| compound | space group | method | average volume per atom [Å3/atom] |
|---|---|---|---|
| La₂Fe₂Ge₂N | #12 | r²SCAN | 19.0 |